Simulation summary

crystal; space group; system; functional; result; measured
CeH2P2O6; P-3m1; sheet, 1 layer; r2SCAN+D3(BJ); calculated smallest direct gap 1.715 eV; -
Hf3NbCN2; I4mm; Ti substituting for Hf (4-fold site), 1 in 15; r2SCAN+SOC; D(E) averaged from about 0.4 eV below to about 0.4 eV above EF 0.409 states/eV per atom; -
Cu2Sb-type MnAlGe; P4/nmm; Mg substituting for Al, 1 in 8; r²SCAN; "D(E) averaged from about 0.4 eV below to about 0.4 eV above EF 0.349 states/eV per atom; DOS spin polarization near EF 22.95 %; net μ_spin per cell 18.3 μB; maximum site-projected spin moment 2.590 μB"; -
Cs₅AuO₂Te; P4/mmm, no. 123; -; r²SCAN; average volume per atom 39.3 Å³ per atom; -
MoO3-II; P21/m; Y substituting for Mo, 1 in 8; LDA; "net μ_spin per cell 3 μB; maximum site-projected spin moment 1.388 μB"; -
β-Mn-type Mo₃Al₂C; -; (001) face, d_slab = 3.4 Å; r²SCAN; "avg. NN distance rNN 2.277 Å; distance between the top and bottom atomic planes of the slab 2.606 Å; min. internuclear distance 2.007 Å"; -
ilmenite-type ZnTiO3; R-3; As substituting for Zn, 1 in 8; vdW-DF-cx; "calculated largest spacing between adjacent energy levels near the Fermi level 2.066 eV; calculated highest occupied to lowest unoccupied eigenvalue gap 0.000 eV"; undoped ZnTiO3 (R-3): band gap = 3.1 eV
K₂LaReN₄; I4̄, no. 82; -; optPBE-vdW; hole eff. mass (directional harmonic avg.) 2.600 m_0; -